compound  space group  case  method  result
karrooite (MgTi2O5)  Cmcm  (001) surface, 5.0 Å film  PBEsol  surface energy 1.36 J/m2
BaCaAl₄Ga₄  Cmmm  -  MACE-MPA-0 (machine-learned potential)  shear modulus (Hill average) 27.60 GPa; Young's modulus (Hill average) 69.70 GPa; highest zone-centre vibration of the computed cell 239.6 cm⁻¹; energy of mixing from BaCaAl8 and BaCaGa8 in the Cmmm structure -47.50 meV/atom